| formula | symmetry | case | method | result |
|---|---|---|---|---|
| PdNi<sub>5</sub>Na<sub>4</sub> | Cm, #8 | - | PBEsol | density of states within about 0.4 eV of the Fermi level 1.105 states/eV per atom; spin polarisation near the Fermi level -42.89 %; shear modulus (Hill average) 25.45 GPa; Young's modulus (Hill average) 66.62 GPa; highest zone-centre vibration of the computed cell 317.1 cm⁻¹; largest spin moment on one atom 0.496 μB |
| ZrTaN<sub>2</sub> | P-62m, #189 | on the lattice of TaNbN2 | MS2 | density of states within about 0.4 eV of the Fermi level 0.465 states/eV per atom |